Calculated properties

| Formula | Symmetry | Case | Method | V/N [Å3/atom] |
|---|---|---|---|---|
| VTa2NbO8 | Cmm2 | under biaxial strain of +2% in the (001) plane | PBEsol | 12 |
| LuTbFe4 | F-43m | - | PBEsol | 15 |